compound & symmetry & system & theory & remark & work function φ [eV] & experimental value \\
\hline
hexagonal HfB$_{2}$ & - & (11$\bar{2}$0) slab, 7.8 Å thick & LDA & - & 4.53 & HfB2 (P6/mmm): work function 3.83 eV \\
NbSSe & - & neutral S-on-Se antisite in a sheet, 36-atom cell & GGA-PBE & doubtful & 5.67 & - \\
SnCuO$_{2}$ & P4mm, #99 & 2D slab, 3L & LDA & doubtful & 5.59 & - \\
NbC & F$\bar{4}$3m, #216 & (110) slab, 6.8 Å thick & GGA-PBE & - & 3.91 & NbC (Fm-3m): work function 3.8 eV \\
Mo$_{3}$InSe$_{3}$ & P6$_{3}$/m, #176 & (10$\bar{1}$0) slab, 15.2 Å thick & GGA-PBE & doubtful & 3.87 & - \\
RuAl2 & I4/mmm & (110) surface, 13.4 Å film & r²SCAN & - & 4.45 & - \\
InBi & - & slab model of the (100) surface, ~10 Å thick, outermost Bi replaced by Sb & GGA-PBEsol & - & 4.16 & - \\
rock-salt InAs & Fm$\bar{3}$m, #225 & (001) slab, 8.5 Å thick & GGA-PBEsol & - & 4.75 & InAs (F-43m): work function 5.07 eV \\